Relaxed structures from a DFT study of an As dangling bond (backed by one As, one Ga and one In) near the interface of Al2O3 on As-terminated In0.5Ga0.5As(001)

They can include metastable forms and reference structures, such as a clean host or a free molecule. Learned potentials proposed many of the starting structures, and made any amorphous part.

A reaction's end (Al58As56Ga24H6In24NO81, net moment 1 μB), relaxed in r2SCAN:
250
Lattice="11.849 0 0 0 11.7451 0 -0.5169 -0.4714 31.2563" pbc="T T T"
As 0.943 0.756 0.245
As 7.95 2.095 0.245
As 4.144 4.705 0.207
As 8.135 7.746 0.265
As 10.664 4.842 0.388
H 5.251 5.731 0.396
As 0.682 6.511 0.47
As 9.622 9.709 0.637
As 3.497 9.38 0.654
In 11.818 2.776 1.57
In 5.823 8.728 1.555
Ga 2.672 11.491 1.614
Ga 8.543 0.016 1.74
In 5.739 2.951 1.69
Ga 2.633 5.724 1.894
Ga 9.029 5.944 1.856
In 11.718 8.614 1.874
As 4.133 1.312 3.022
As 10.105 1.393 3.108
As 7.413 4.423 3.113
As 4.209 7.194 3.17
As 7.284 10.179 3.211
As 1.441 4.125 3.3
As 1.417 10.137 3.301
As 10.165 7.289 3.51
Ga 8.715 2.834 4.573
In 5.688 11.667 4.641
Ga 2.875 2.73 4.676
In 5.743 5.728 4.684
Ga 2.837 8.642 4.663
In 11.611 11.624 4.663
In 11.746 5.651 4.778
Ga 8.683 8.754 4.765
As 1.454 1.289 6.123
As 7.359 1.36 6.078
As 4.161 10.146 6.136
As 4.209 4.203 6.157
As 10.055 4.225 6.156
As 1.495 7.183 6.16
As 7.321 7.226 6.161
As 10.075 10.178 6.201
Ga 8.706 -0.091 7.596
In 5.806 2.773 7.639
In 11.707 2.77 7.592
Ga 2.836 5.696 7.59
Ga 8.71 5.747 7.596
In 5.752 8.7 7.642
In 11.708 8.652 7.606
Ga 2.797 11.577 7.615
As 4.184 1.296 9.081
As 10.097 1.32 9.066
As 1.454 4.257 9.05
As 7.375 4.281 9.096
As 4.172 7.164 9.064
As 10.092 7.189 9.073
As 1.453 10.11 9.095
As 7.375 10.175 9.079
In -0.155 -0.153 10.535
Ga 2.816 2.787 10.506
Ga 8.767 2.809 10.52
In -0.173 5.685 10.529
Ga 2.811 8.599 10.538
Ga 8.74 8.694 10.532
In 5.798 -0.13 10.584
In 5.747 5.726 10.569
As 1.431 1.362 11.969
As 7.403 1.399 12.019
As 4.163 4.216 12.033
As 10.152 4.176 12.041
As 1.411 7.137 12.006
As 7.373 7.202 11.985
As 4.226 10.047 11.963
As 10.119 10.143 12.027
Ga 2.828 -0.181 13.275
Ga 8.728 5.678 13.373
Ga 8.812 -0.028 13.458
Ga 2.736 5.638 13.474
In -0.154 8.625 13.49
In 5.831 8.651 13.54
In -0.107 2.742 13.607
In 5.815 2.832 13.55
As 4.168 1.211 14.784
As 1.451 10.236 14.789
As 4.096 7.119 14.857
As 10.018 7.106 14.873
As 7.5 10.248 14.87
As 7.39 4.381 15.015
As 10.171 1.3 15.154
As 1.458 4.181 15.168
Ga 2.932 8.846 16.169
In 5.712 -0.217 16.328
Ga 8.858 8.759 16.345
Ga 2.696 2.321 16.417
Ga 8.725 2.895 16.466
In 11.513 5.655 16.469
In 5.743 5.89 16.489
In -0.089 11.419 16.631
As 0.882 7.809 17.4
As 6.676 8.104 17.535
H 5.082 4.41 17.727
H 8.507 0.31 17.752
As 7.374 1.316 17.78
As 4.669 9.639 17.818
As 2.09 0.423 17.861
As 10.786 9.3 17.943
As 4.42 2.941 18.044
As 9.919 4.48 18.238
N 1.547 7.516 19.228
H 2.382 8.104 19.247
Al 2.871 3.904 19.51
O 1.273 4.609 19.657
Al -0.256 3.685 19.848
O 6.821 5.939 19.805
H 0.871 8.059 19.769
O 9.605 11.43 19.754
Al 6.883 7.866 19.937
O -0.046 1.905 19.964
Al 8.574 5.723 19.963
Al 1.535 1.021 20.147
Al 7.457 1.744 20.225
O 6.893 9.63 20.251
O 4.504 0.36 20.397
O 3.734 5.261 20.355
O 8.745 7.492 20.414
Al 10.374 0.995 20.52
O 9.133 2.305 20.525
Al 4.475 2.024 20.64
Al 8.314 10.651 20.558
O 2.629 2.482 20.742
O 6.112 2.824 20.679
Al 1.965 6.052 20.749
Al 5.622 10.857 20.729
Al 5.387 5.776 20.83
O 7.138 0.175 21.001
O 5.4 7.539 21.09
O 1.125 -0.147 21.354
O 11.097 3.871 21.572
O 8.686 4.958 21.581
O 0.285 6.456 21.593
O 2.615 7.549 21.564
Al 9.849 8.226 21.68
O -0.313 8.898 21.905
O 9.117 9.85 21.913
Al 9.305 3.33 22.006
Al 4.134 8.317 22.092
O 4.703 10.04 22.072
O 10.487 0.718 22.297
O 1.968 4.82 22.298
O 4.39 2.723 22.434
Al 6.142 3.359 22.431
O 6.181 5.163 22.363
Al 1.056 7.825 22.519
Al 0.625 10.392 22.456
O 7.757 2.56 22.623
Al 2.665 3.253 22.622
Al 0.201 4.998 22.571
Al 7.881 5.914 22.903
O 9.263 7.156 22.996
O 1.866 9.391 23.172
Al 11.39 1.862 23.331
O 1.193 2.524 23.29
Al 9.709 10.836 23.259
Al 4.75 11.003 23.615
O 5.847 0.772 23.741
O 10.05 2.98 23.663
O 4.105 7.741 23.795
O 11.375 10.743 23.882
O 8.433 0.026 24.014
Al 7.438 1.491 23.998
O 3.492 0.548 24.119
O 7.076 7.077 24.232
O 1.232 7.218 24.18
O 6.086 3.179 24.287
O 11.437 5.137 24.274
Al 4.594 1.988 24.398
O 8.291 4.863 24.359
O 6.101 10.035 24.398
O 3.202 3.358 24.579
Al 8.794 7.716 24.629
Al 2.57 8.546 24.634
O 9.022 9.443 24.555
Al 5.402 7.203 24.835
Al 9.941 4.296 24.862
O 3.737 9.999 24.894
O -0.02 1.445 25.012
Al 7.683 10.461 24.983
Al 6.677 4.625 25.107
Al 1.525 2.472 25.164
O 5.135 5.496 25.298
Al -0.133 -0.236 25.43
Al 0.842 5.916 25.385
Al 2.989 -0.25 25.685
O 7.868 1.679 25.797
Al 3.623 4.632 25.809
O 2.536 5.943 25.988
O 9.564 6.965 25.963
Al 5.285 9.884 26.02
O 1.34 10.789 25.995
O 4.909 2.018 26.242
O 0.989 3.829 26.179
O 2.427 1.376 26.261
O 9.853 3.468 26.423
O 5.328 8.122 26.354
O 2.22 8.472 26.38
O 10.303 0.069 26.492
Al 9.493 1.686 26.595
O 7.078 10.301 26.621
Al 6.529 2.334 26.761
O 6.828 4.092 26.753
O 0.307 6.659 26.942
O 4.391 11.171 26.897
Al 10.612 7.538 27.221
O 11.133 9.25 27.269
Al 1.122 9.583 27.384
Al 3.484 2.055 27.529
O 3.485 3.871 27.459
Al 2.154 7.004 27.502
Al 1.118 3.701 27.95
Al 10.591 10.823 27.991
Al 5.212 7.644 28.083
Al 9.691 3.733 28.278
Al 6.758 4.856 28.343
O 3.839 6.559 28.3
Al 7.65 10.05 28.285
O 6.867 2.026 28.426
O 9.353 1.964 28.363
O 6.588 6.588 28.433
O 8.347 8.497 28.404
O 0.421 11.137 28.409
O 1.81 2.15 28.59
O 11.354 4.139 28.636
O 1.698 5.304 28.716
O 1.745 8.455 28.705
O 9.021 11.141 28.724
Al 4.723 11.246 28.663
O 8.466 4.929 28.754
O 10.326 6.79 28.828
O 4.687 9.192 28.793
O 4.42 1.367 28.911
Al 3.618 4.909 28.987
O 6.514 11.202 29.045
Al 8.431 6.881 29.09
Al 7.984 0.835 29.212
O 5.418 4.114 29.208
O 2.94 11.055 29.183
Al -0.083 5.768 29.307
Al 1.52 0.483 29.351
Al 3.043 9.294 29.602
Al 5.648 2.375 29.706
H 9.528 9.431 30.462

A reaction's end (Al58As56Ga24H6In24NO81, net moment 1 μB), relaxed in r2SCAN:
250
Lattice="11.849 0 0 0 11.7451 0 -0.5169 -0.4714 31.2563" pbc="T T T"
As 0.932 0.743 0.208
As 7.949 2.081 0.233
As 4.137 4.711 0.189
As 8.119 7.746 0.243
As 10.649 4.835 0.387
H 5.245 5.734 0.39
As 0.672 6.503 0.486
As 3.47 9.357 0.623
As 9.603 9.705 0.629
In 5.792 8.724 1.547
In 11.804 2.758 1.553
Ga 2.648 11.471 1.593
Ga 8.524 0.009 1.736
In 5.721 2.943 1.676
Ga 9.005 5.942 1.844
Ga 2.625 5.714 1.891
In 11.693 8.613 1.875
As 4.105 1.305 3
As 10.086 1.388 3.099
As 7.389 4.42 3.1
As 4.186 7.19 3.17
As 7.255 10.176 3.196
As 1.419 4.115 3.285
As 1.396 10.135 3.294
As 10.136 7.285 3.501
Ga 8.69 2.832 4.565
In 5.656 11.666 4.628
Ga 2.849 2.724 4.663
In 5.716 5.719 4.682
Ga 2.809 8.638 4.663
In 11.587 11.621 4.66
In 11.721 5.644 4.763
Ga 8.652 8.752 4.754
As 1.423 1.296 6.114
As 7.323 1.363 6.066
As 10.024 4.229 6.144
As 7.286 7.231 6.149
As 4.128 10.151 6.128
As 4.169 4.201 6.152
As 1.455 7.182 6.154
As 10.036 10.18 6.19
Ga 8.665 -0.088 7.589
In 5.763 2.768 7.635
In 11.675 2.777 7.585
Ga 2.792 5.695 7.59
Ga 8.673 5.752 7.584
In 5.718 8.703 7.635
In 11.665 8.655 7.6
Ga 2.759 11.583 7.607
As 10.059 1.329 9.05
As 4.141 1.293 9.083
As 1.41 4.26 9.06
As 7.329 4.292 9.075
As 4.124 7.178 9.05
As 10.042 7.2 9.067
As 1.401 10.129 9.079
As 7.329 10.184 9.078
In 11.648 -0.135 10.534
Ga 2.775 2.783 10.518
Ga 8.718 2.817 10.495
In 11.622 5.699 10.528
Ga 2.758 8.622 10.517
Ga 8.693 8.706 10.536
In 5.743 -0.137 10.601
In 5.696 5.733 10.55
As 1.383 1.361 11.988
As 7.366 1.407 11.997
As 4.128 4.224 12.023
As 10.076 4.193 12.024
As 1.357 7.176 11.977
As 7.302 7.221 11.976
As 4.152 10.05 11.979
As 10.074 10.162 12.027
Ga 2.776 -0.174 13.33
Ga 2.668 5.66 13.421
Ga 8.654 5.695 13.363
Ga 8.759 -0.016 13.459
In 5.79 2.831 13.541
In -0.184 8.662 13.495
In -0.176 2.772 13.59
In 5.743 8.64 13.551
As 4.112 1.271 14.785
As 9.934 7.163 14.817
As 7.363 10.299 14.845
As 4.038 7.062 14.875
As 1.422 10.211 14.866
As 7.331 4.407 15.029
As 10.132 1.314 15.14
As 1.382 4.281 15.084
Ga 2.908 8.776 16.218
Ga 8.696 8.772 16.233
In 5.596 -0.18 16.36
Ga 2.752 2.6 16.385
Ga 8.71 2.92 16.444
In 11.513 5.835 16.416
In 5.541 5.704 16.557
In -0.106 11.483 16.676
As 6.586 7.957 17.492
H 8.412 0.315 17.72
As 2.101 0.679 17.748
As 4.568 3.526 17.734
As 7.316 1.366 17.753
As 0.818 8.171 17.765
As 4.688 9.569 17.819
As 10.448 9.443 17.874
As 9.998 4.541 18.224
H 0.807 7.094 18.863
N 1.361 9.587 18.948
H 2.295 9.38 19.297
Al 3.015 3.969 19.419
O 9.635 -0.209 19.738
O 1.416 4.681 19.743
H 0.72 9.59 19.737
Al -0.162 3.776 19.845
O 6.887 5.913 19.807
Al 6.935 7.862 19.891
O 0.004 1.991 19.972
Al 8.642 5.722 19.958
Al 1.576 1.081 20.068
Al 7.478 1.765 20.179
O 6.956 9.639 20.162
O 4.545 0.369 20.3
O 8.78 7.5 20.395
Al 10.412 1.087 20.502
O 9.141 2.364 20.514
O 3.83 5.187 20.54
Al 8.36 10.685 20.49
O 2.758 2.52 20.645
Al 5.659 10.85 20.628
O 6.109 2.814 20.696
Al 4.51 1.983 20.75
O 7.157 0.185 20.945
Al 5.485 5.767 20.858
Al 2.141 5.87 21.021
O 5.473 7.536 21.072
O 1.162 -0.079 21.299
O 2.655 7.547 21.399
O 11.149 3.904 21.575
O 8.745 4.984 21.594
O 0.399 6.426 21.587
Al 9.86 8.265 21.648
O -0.286 8.932 21.827
O 9.144 9.891 21.866
Al 9.345 3.354 22.009
Al 4.17 8.335 22.005
O 4.755 10.055 22.006
O 10.509 0.763 22.278
Al 6.19 3.352 22.449
O 6.246 5.153 22.392
Al 1.1 7.883 22.38
Al 0.673 10.443 22.388
O 4.425 2.676 22.487
O 1.997 4.791 22.483
O 7.807 2.576 22.638
Al 0.196 5.021 22.613
Al 2.721 3.221 22.718
Al 7.933 5.927 22.909
O 9.31 7.183 22.978
O 1.95 9.424 23.032
Al 9.748 10.876 23.206
Al 11.422 1.87 23.333
O 1.25 2.447 23.295
Al 4.808 10.996 23.571
O 5.902 0.765 23.732
O 10.113 3.027 23.666
O 4.122 7.737 23.708
O 11.42 10.752 23.82
O 8.483 0.043 24.002
Al 7.483 1.501 24.004
O 3.545 0.532 24.103
O 1.252 7.317 24.077
O 7.107 7.093 24.205
O 6.125 3.169 24.3
O -0.393 5.195 24.303
Al 4.645 1.961 24.418
O 8.322 4.88 24.374
O 6.15 10.027 24.36
O 9.074 9.459 24.517
O 3.235 3.318 24.6
Al 8.828 7.737 24.611
Al 2.601 8.584 24.556
Al 5.415 7.203 24.773
O 3.784 9.986 24.84
Al 9.969 4.322 24.893
O -0.02 1.422 25.01
Al 7.731 10.467 24.952
Al 6.694 4.636 25.1
Al 1.541 2.413 25.195
O 5.137 5.498 25.256
Al 0.838 6.092 25.307
Al -0.119 -0.266 25.399
Al 3.034 -0.28 25.66
O 7.908 1.679 25.799
Al 3.621 4.631 25.793
O 2.5 5.919 25.925
O 9.586 6.978 25.945
O 1.37 10.755 25.924
Al 5.336 9.866 25.982
O 4.952 1.984 26.247
O 0.994 3.712 26.221
O 2.469 1.321 26.268
O 5.347 8.107 26.305
O 2.255 8.452 26.313
O 9.871 3.473 26.438
O 10.326 0.05 26.476
Al 9.539 1.681 26.591
O 7.125 10.273 26.587
O 6.832 4.099 26.746
Al 6.566 2.336 26.758
O 0.316 6.719 26.889
O 4.429 11.128 26.868
Al 10.606 7.556 27.229
O 11.16 9.257 27.252
Al 1.154 9.566 27.331
O 3.526 3.868 27.436
Al 3.513 2.048 27.524
Al 2.163 6.992 27.465
Al 1.117 3.672 27.962
Al 5.223 7.63 28.038
Al 10.636 10.829 27.983
O 3.852 6.537 28.238
Al 9.706 3.719 28.295
Al 6.77 4.856 28.339
Al 7.703 10.028 28.252
O 9.391 1.943 28.362
O 6.909 2.029 28.423
O 6.606 6.591 28.41
O 8.418 8.474 28.36
O 0.478 11.139 28.36
O 1.862 2.144 28.602
Al 4.762 11.229 28.636
O 11.368 4.115 28.669
O 8.478 4.923 28.75
O 1.698 5.307 28.686
O 1.784 8.453 28.651
O 9.062 11.124 28.715
O 10.358 6.767 28.821
O 4.715 9.169 28.77
O 4.464 1.349 28.889
Al 3.633 4.901 28.964
O 6.556 11.18 29.005
Al 8.455 6.868 29.084
Al 8.012 0.815 29.202
O 5.436 4.108 29.206
O 2.985 11.047 29.171
Al 1.562 0.47 29.336
Al -0.07 5.742 29.338
Al 3.07 9.284 29.574
Al 5.678 2.365 29.696
H 9.517 9.436 30.457

A reaction's end (Al58As56Ga24H6In24NO81, net moment 1 μB), relaxed in r2SCAN:
250
Lattice="11.849 0 0 0 11.7451 0 -0.5169 -0.4714 31.2563" pbc="T T T"
As 0.925 0.788 0.239
As 7.924 2.122 0.19
As 4.159 4.776 0.21
H 5.267 5.81 0.341
As 8.127 7.799 0.257
As 10.715 4.97 0.411
As 0.743 6.625 0.499
As 9.61 9.77 0.623
As 3.481 9.425 0.653
In -0.01 2.853 1.538
In 5.816 8.798 1.547
Ga 2.674 11.556 1.602
Ga 8.534 0.091 1.719
In 5.752 3.029 1.666
Ga 2.665 5.815 1.909
Ga 9.038 6.042 1.867
In 11.721 8.723 1.876
As 4.13 1.406 3.009
As 10.098 1.492 3.08
As 7.418 4.509 3.101
As 4.218 7.288 3.192
As 7.27 10.271 3.197
As 1.444 4.213 3.289
As 1.421 10.237 3.313
As 10.169 7.398 3.514
In 5.682 0.025 4.631
Ga 8.718 2.933 4.564
In 11.608 0 4.65
Ga 2.875 2.834 4.668
In 5.754 5.817 4.689
Ga 2.836 8.743 4.678
In 11.752 5.75 4.768
Ga 8.677 8.868 4.755
As 1.433 1.425 6.121
As 7.344 1.476 6.074
As 4.15 10.269 6.143
As 4.189 4.32 6.162
As 10.046 4.343 6.15
As 1.476 7.298 6.169
As 7.31 7.347 6.155
As 10.057 10.309 6.19
Ga 2.777 -0.025 7.602
Ga 8.693 0.037 7.596
In 5.788 2.892 7.636
In 11.698 2.911 7.605
Ga 2.82 5.822 7.602
Ga 8.7 5.876 7.585
In 5.743 8.821 7.644
In 11.685 8.789 7.597
As 4.15 1.439 9.086
As 10.076 1.462 9.071
As 1.424 4.413 9.083
As 7.347 4.423 9.08
As 4.147 7.305 9.073
As 10.057 7.341 9.067
As 1.417 10.277 9.077
As 7.355 10.311 9.086
Ga 2.797 2.943 10.528
Ga 8.733 2.96 10.506
In 11.649 5.88 10.545
Ga 2.774 8.779 10.506
Ga 8.714 8.836 10.55
In -0.173 0.008 10.551
In 5.76 0.004 10.578
In 5.726 5.858 10.57
As 1.404 1.527 12
As 7.352 1.552 11.995
As 10.084 4.371 12.016
As 1.353 7.403 12.001
As 7.317 7.365 12.004
As 4.18 10.194 11.971
As 10.101 10.294 12.046
As 4.135 4.385 12.057
Ga 2.814 -0.016 13.3
Ga 8.761 0.121 13.418
Ga 8.665 5.847 13.394
Ga 2.683 5.893 13.405
In -0.147 2.987 13.573
In 5.788 2.964 13.569
In 5.736 8.777 13.569
In -0.169 8.861 13.602
As 4.135 1.355 14.824
As 7.401 10.414 14.847
As 10.006 7.246 14.892
As 4.003 7.281 14.933
As 1.508 10.449 14.922
As 10.081 1.522 15.036
As 1.399 4.542 15.028
As 7.328 4.548 15.031
Ga 2.83 2.897 16.227
Ga 8.66 8.819 16.223
In 5.67 -0.082 16.39
Ga 2.747 8.859 16.387
In -0.03 0.179 16.515
Ga 8.737 3.098 16.461
In 5.499 5.815 16.527
In -0.245 5.994 16.59
As 6.616 8.013 17.533
As 10.808 9.62 17.514
H 8.496 0.433 17.699
As 7.377 1.464 17.724
As 4.634 3.608 17.688
As 1.382 1.916 17.885
As 0.815 8.073 17.869
As 4.766 9.661 17.886
As 10.063 4.477 18.182
H 2.675 11.057 18.937
H 1.239 10.382 19.331
Al 2.998 3.855 19.39
Al -0.017 3.477 19.658
N 2.022 10.926 19.708
O 9.596 11.202 19.695
O 1.453 4.629 19.751
O 6.926 5.83 19.785
Al 8.697 5.621 19.91
Al 6.953 7.73 19.935
O -0.061 1.648 20.249
Al 7.432 1.672 20.162
O 6.904 9.476 20.238
O 4.452 0.296 20.356
Al 1.58 0.95 20.436
O 8.832 7.399 20.363
H 2.509 10.333 20.38
Al 10.28 0.78 20.517
O 9.132 2.138 20.47
O 3.869 5.079 20.5
Al 8.28 10.516 20.548
Al 5.571 10.713 20.529
O 6.085 2.714 20.714
O 7.082 0.066 20.839
O 2.757 2.419 20.78
Al 5.516 5.629 20.84
Al 4.504 1.891 20.877
Al 2.162 5.819 20.983
O 5.486 7.394 21.101
O 11.199 3.804 21.369
O 2.652 7.508 21.366
O 8.803 4.813 21.506
O 0.415 6.3 21.625
Al 9.831 8.137 21.69
Al 9.462 3.187 21.914
O -0.327 8.859 21.855
O 9.034 9.711 21.928
Al 4.18 8.213 22.012
O 4.692 9.96 21.975
O 1.055 0.211 22.054
O 10.374 0.383 22.267
O 6.321 5.032 22.363
Al 1.076 7.781 22.367
Al 6.254 3.243 22.484
Al 0.304 4.752 22.543
O 2.148 4.827 22.479
O 7.857 2.44 22.611
O 4.47 2.631 22.555
Al 0.549 10.345 22.61
Al 2.774 3.238 22.751
Al 8.027 5.682 22.858
Al -0.172 1.489 23.027
O 9.193 7.061 22.992
O 1.914 9.353 23.021
O 1.17 2.69 23.233
Al 9.65 10.687 23.272
O 10.292 2.748 23.49
Al 4.773 10.921 23.555
O 5.901 0.697 23.723
O 4.097 7.65 23.721
Al 7.506 1.396 24.007
O 11.268 10.464 23.991
O 8.422 -0.111 24.074
O 3.545 0.479 24.102
O 1.214 7.286 24.089
O -0.36 5.053 24.223
O 6.193 3.126 24.332
O 8.457 4.659 24.287
Al 4.658 1.907 24.427
O 7.054 6.693 24.416
O 6.072 9.915 24.355
O 3.211 3.229 24.61
Al 2.557 8.513 24.566
O 8.915 9.26 24.552
O 0.211 1.144 24.743
Al 10.093 4.018 24.74
Al 8.74 7.537 24.673
Al 5.32 7.054 24.83
O 3.724 9.923 24.833
Al 6.756 4.711 25.048
Al 7.637 10.326 24.983
Al 1.515 2.337 25.139
O 5.052 5.361 25.274
Al 0.78 6.026 25.26
Al -0.12 11.36 25.426
Al 3 -0.329 25.658
O 7.892 1.604 25.798
Al 3.564 4.533 25.808
O 2.423 5.807 25.918
O 9.522 6.889 26.031
Al 5.248 9.774 25.984
O 1.37 10.664 25.975
O 4.927 1.966 26.247
O 0.911 3.561 26.218
O 2.447 1.263 26.265
O 5.279 8.016 26.315
O 2.249 8.363 26.331
O 9.908 3.333 26.366
O 10.393 0.072 26.502
Al 9.483 1.601 26.619
O 7.024 10.172 26.611
Al 6.553 2.369 26.679
O 6.881 4.123 26.702
O 0.279 6.662 26.854
O 4.387 11.07 26.865
Al 10.593 7.498 27.238
O 11.133 9.212 27.246
Al 1.139 9.483 27.355
Al 3.472 1.983 27.522
O 3.446 3.797 27.456
Al 2.111 6.898 27.456
Al 1.078 3.598 27.95
Al 10.615 10.781 27.991
Al 5.18 7.567 28.055
Al 9.68 3.69 28.209
O 3.812 6.468 28.23
Al 6.76 4.828 28.315
Al 7.649 9.987 28.263
O 9.335 1.929 28.368
O 6.863 2.002 28.35
O 6.584 6.56 28.438
O 8.397 8.454 28.404
O 0.445 11.056 28.417
O 1.821 2.075 28.61
Al 4.727 11.188 28.631
O 11.324 4.061 28.659
O 8.47 4.887 28.739
O 1.646 5.244 28.69
O 1.758 8.378 28.671
O 9.012 11.112 28.654
O 10.349 6.735 28.846
O 4.684 9.112 28.776
O 4.426 1.301 28.891
Al 3.593 4.845 28.963
O 6.519 11.155 29.017
Al 8.447 6.837 29.087
Al 7.96 0.803 29.161
O 5.409 4.07 29.161
O 2.954 10.996 29.168
Al 1.533 0.418 29.345
Al -0.121 5.668 29.384
Al 5.659 2.33 29.637
Al 3.04 9.235 29.578
H 9.517 9.489 30.448
